Task: estimate the LDA result for V<sub>3</sub>Te<sub>4</sub>Se<sub>2</sub> in Cm (remark: doubtful: it includes the strain energy of another functional's geometry).
Answer: mixing energy relative to VTe<sub>2</sub> and VSe<sub>2</sub> in the C2/m structure 8.377 meV atom⁻¹

Task: estimate the LDA result for V3TeSe5 in Cm (remark: doubtful: it includes the strain energy of another functional's geometry).
Answer: mixing energy relative to VTe<sub>2</sub> and VSe<sub>2</sub> in the C2/m structure -19.63 meV atom⁻¹